DFT results

When Cu on the Li site in ferroelectric TaLiO₃ is calculated with DFT (r2SCAN) (remark: the spin is unsure), the local magnetic moment on the Cu atom in charge state +2, within its PAW sphere is 0.94 Bohr magnetons and the local magnetic moment on the Cu atom in charge state +1, within its PAW sphere is 0.68 Bohr magnetons. When the reaction SiH4(g) + H* → SiH3* + H2(g) (exchange with a surface group; the molecule's Si atom gives one of its own H atoms to the leaving group, and takes the surface's) at a surface Si atom on H-covered Si(001)-2×1, strained by +3.0% in its plane (2.51 nm² simulation cell) is calculated with transition-state theory on ωB97M-V//r2SCAN+rVV10 (remark: not checked against measurements), the decadic logarithm of the rate per available site in 1/s, from the gas phase over the barrier, at 1 Torr and 400 °C is -11.7, the decadic logarithm of the rate per available site in 1/s, from the gas phase over the barrier, at 1 Torr and 600 °C is -7.9, the decadic logarithm of the rate per available site in 1/s, from the gas phase over the barrier, at 1 Torr and 800 °C is -5.4, the decadic logarithm of the rate per available site in 1/s, from the gas phase over the barrier, at 1 Torr and 1000 °C is -3.7, the common logarithm of the rate constant in s⁻¹ for the adsorbed reactant to cross the barrier at 400 °C is -4.9 and the common logarithm of the rate constant in s⁻¹ for the adsorbed reactant to cross the barrier at 600 °C is -0.7. When perovskite SrTiO3 with 1 Ti vacancy and 2 O vacancies in 4 formula units (lowest arrangement found, stress-free, space group Cm, pseudocubic axes a ≤ b ≤ c, single domain at 0 K and fixed strain) is calculated with DFT (LDA) (remark: the same calculation in r2SCAN+rVV10 missed its lab check; functionals disagree on whether it's polar; the cell is polar, so this may be a frozen ferroelectric's response; omits the quantum motion that keeps real SrTiO3 non-polar), the average static dielectric constant is 59.0, the static dielectric tensor component ε_aa is 29.7, the ε_b(0) is 21.1 and the static dielectric constant along c is 126. When Ca on the Ga site in GaN (q = -1, w/o free-carrier scattering, directional avg.) is calculated with r2SCAN + T-matrix and Boltzmann transport (remark: this method missed its lab check on dopants that give free carriers; the defect's scattering is probably a little low), the defect concentration for a 10% reduction in lattice thermal conductivity at 300 K is 1e+19 cm^-3 and the defect concentration for a 50% reduction in lattice thermal conductivity at 300 K is 1.3e+20 cm^-3.